Computed values

Task: estimate the r2SCAN meta-GGA result for the neutral point defect V_Mn in tetragonal Cs2MnF2Cl4 (I4/mmm, no. 139) (pure-element reservoirs, 36-atom supercell) (remark: doubtful: the cell's symmetry or starting geometry may have kept it from a lower structure).
Answer: E_form 11.9 eV

Task: estimate the HSE06 hybrid DFT result for the neutral point defect V_Bi (site 1 of 2) in rhombohedral NaRuBi2O6 (R3, no. 146) (pure-element reservoirs, 30-atom supercell) (remark: doubtful: it includes the strain energy of another functional's geometry).
Answer: E_form 4.8 eV

Task: estimate the optB86b-vdW result for the neutral point defect Ru_Mg in orthorhombic MgRuO4 (Pnc2, no. 30) (pure-element reservoirs, 24-atom supercell) (remark: doubtful: it includes the strain energy of another functional's geometry).
Answer: E_form 2.2 eV

Q: What does HSE06 hybrid DFT give for a neutral Nb-on-Si antisite in Nb4C2SiSn (P-6m2) (32-atom cell, from the pure elements) (remark: doubtful: it includes the strain energy of another functional's geometry)?
A: The E_form is 2.9 eV.

Task: estimate the SevenNet-0 (machine-learned potential) result for the neutral point defect Li_i in hexagonal V2WMoS8 (P-6m2, no. 187) (pure-element reservoirs, 36-atom supercell) (remark: doubtful: it includes the strain energy of another functional's geometry).
Answer: E_form -1.7 eV

Q: What does HSE06 hybrid DFT give for the neutral point defect V_Au in orthorhombic La5Ru2Au (Fmmm, no. 69) (pure-element reservoirs, 32-atom supercell) (remark: doubtful: it includes the strain energy of another functional's geometry)?
A: The E_form is 2.2 eV.

Q: What does PET-OMat-S (machine-learned potential) give for the neutral point defect V_Sn in tetragonal La2Ga2Sn (P4/mbm, no. 127) (pure-element reservoirs, 30-atom supercell)?
A: The E_form is 2.2 eV.

Task: estimate the WC result for the neutral point defect V_Pt (site 2 of 4) in tetragonal Mg2Pt9Ga (P4/mmm, no. 123) (pure-element reservoirs, 24-atom supercell) (remark: doubtful: it includes the strain energy of another functional's geometry).
Answer: E_form 1.7 eV

Task: estimate the r2SCAN meta-GGA result for the neutral point defect Vac_V in rhombohedral Zr2Ti2VC5 (R-3m, no. 166) (pure-element reservoirs, 40-atom supercell).
Answer: E_form 7.0 eV

Q: What does r2SCAN meta-GGA give for the neutral point defect V_As (site 5 of 7) in rhombohedral In4Al4PAs7 (R3m, no. 160) (pure-element reservoirs, 48-atom supercell) (remark: doubtful)?
A: The E_form is 2.8 eV.

Task: estimate the BEEF-vdW result for a neutral Pd-on-Pt antisite (next to 4 Pd and 8 Pt) in Pt6PdNi (P4/mmm) (32-atom cell, from the pure elements) (remark: doubtful: it includes the strain energy of another functional's geometry).
Answer: E_form 0.0 eV

Q: What does DFT (PBEsol) give for the neutral point defect S_i in triclinic CaSb2S4 (P1, no. 1) (pure-element reservoirs, 28-atom supercell)?
A: The E_form is 0.4 eV.

Task: estimate the MACE-MPA-0 (machine-learned potential) result for a neutral N vacancy (next to 4 Hf and 2 Sc) in Sc3Hf5N8 (R-3m) (32-atom cell, from the pure elements).
Answer: E_form 3.9 eV

Task: estimate the vdW-DF2 result for a neutral Hf vacancy (site 1 of 2) in a sheet of Hf3PtS8 (36-atom cell, from the pure elements) (remark: doubtful: it includes the strain energy of another functional's geometry).
Answer: E_form 7.4 eV

Q: What does DFT (PBEsol) give for the neutral point defect Au_Ag (12-fold site) in orthorhombic Au8Ag3In2 (Cmmm, no. 65) (pure-element reservoirs, 26-atom supercell)?
A: The E_form is 0.1 eV.

Task: estimate the PET-OMat-S (machine-learned potential) result for the neutral point defect V_Pt (next to 8 Pt, 2 W and 2 Zn) in tetragonal WPt6Zn (P4/mmm, no. 123) (pure-element reservoirs, 32-atom supercell).
Answer: E_form 1.6 eV

Task: estimate the HSE06 hybrid DFT result for the neutral point defect Hf_i in triclinic Hf5Ga2C3 (P-1, no. 2) (pure-element reservoirs, 30-atom supercell) (remark: doubtful: it includes the strain energy of another functional's geometry).
Answer: E_form 2.1 eV

Task: estimate the r2SCAN+rVV10 result for the neutral point defect V_Pt in monoclinic PtPdNi2 (Cm, no. 8) (pure-element reservoirs, 36-atom supercell) (remark: doubtful: it includes the strain energy of another functional's geometry).
Answer: E_form 1.9 eV

Task: estimate the optB88-vdW result for the neutral point defect Pd_Ta in cubic TaPdCu4 (F-43m, no. 216) (pure-element reservoirs, 24-atom supercell) (remark: doubtful: it includes the strain energy of another functional's geometry).
Answer: E_form 0.0 eV

Task: estimate the WC result for the neutral point defect V_P (site 1 of 2) in monoclinic In7P2Sb5 (Cm, no. 8) (pure-element reservoirs, 42-atom supercell) (remark: doubtful: it includes the strain energy of another functional's geometry).
Answer: E_form 2.1 eV

Q: What does HSE06 hybrid DFT give for the neutral point defect S_Ni in monoclinic NiAgS4 (P2/c, no. 13) (pure-element reservoirs, 24-atom supercell) (remark: doubtful: it includes the strain energy of another functional's geometry)?
A: The E_form is 2.1 eV.

Task: estimate the r2SCAN+D3(BJ)-ATM result for the neutral point defect V_Cu in tetragonal Sr3Sc2Cu2O5Se2 (I4/mmm, no. 139) (pure-element reservoirs, 28-atom supercell).
Answer: E_form 0.2 eV

Task: estimate the r2SCAN+D3(BJ)+SOC result for the neutral point defect Pt_Ir in tetragonal CaIrPtSi2 (P4/nmm, no. 129) (pure-element reservoirs, 30-atom supercell) (remark: doubtful: it includes the strain energy of another functional's geometry).
Answer: E_form -0.1 eV

Q: What does r2SCAN+SOC give for a neutral Pt vacancy (next to 2 Ge and 10 Pt) in Pt5Ge (C2/m) (36-atom cell, Pt-rich) (remark: doubtful: it includes the strain energy of another functional's geometry)?
A: The E_form is 0.6 eV.

Task: estimate the optB88-vdW result for the neutral point defect V_K in cubic K3WS4 (I-43m, no. 217) (pure-element reservoirs, 32-atom supercell) (remark: doubtful: it includes the strain energy of another functional's geometry).
Answer: E_form 1.2 eV

Q: What does DFT (PBEsol) give for a neutral C vacancy in a sheet of Sc2CF2 (35-atom cell, from the pure elements)?
A: The E_form is 1.9 eV.

Task: estimate the PET-MAD-S 1.6 (machine-learned potential) result for the neutral point defect Zn_Rh in tetragonal TaRhZn2 (P4mm, no. 99) (pure-element reservoirs, 32-atom supercell).
Answer: E_form 1.0 eV

Task: estimate the r2SCAN+rVV10 result for the neutral point defect Bi_i in triclinic Bi3Sb3Se2Te7 (P1, no. 1) (pure-element reservoirs, 30-atom supercell).
Answer: E_form 1.6 eV

Task: estimate the vdW-DF2 result for the neutral point defect Cu_i in tetragonal CaCu8As4 (I4/m, no. 87) (pure-element reservoirs, 26-atom supercell) (remark: doubtful: it includes the strain energy of another functional's geometry).
Answer: E_form 1.5 eV

Q: What does DFT (PBEsol) give for the neutral point defect V_Pd (site 2 of 3) in tetragonal La2Pd4Sb3As (P-4m2, no. 115) (pure-element reservoirs, 30-atom supercell)?
A: The E_form is 1.2 eV.

Task: estimate the DFT (PBEsol) result for the neutral point defect Ba_i in monoclinic BaAgAuS2 (C2/m, no. 12) (pure-element reservoirs, 30-atom supercell).
Answer: E_form 0.6 eV

Task: estimate the HSE06 hybrid DFT result for the neutral point defect V_Ba (next to 4 Cu and 12 Ga) in tetragonal Ba2CuGa7 (P4mm, no. 99) (pure-element reservoirs, 30-atom supercell) (remark: doubtful: it includes the strain energy of another functional's geometry).
Answer: E_form 3.5 eV